Calculated properties

## bcc Mo Σ11 (113)[1-10] symmetric tilt grain boundary containing Re, areal solute density 1/0.99 nm⁻²
DFT-r2SCAN results
remark: not checked against measurements
solute segregation energy at the as-cleaved fracture surface, no redistribution to more stable sites, relative to a substitutional site in bulk Mo (negative means attraction to the surface): 0.18 eV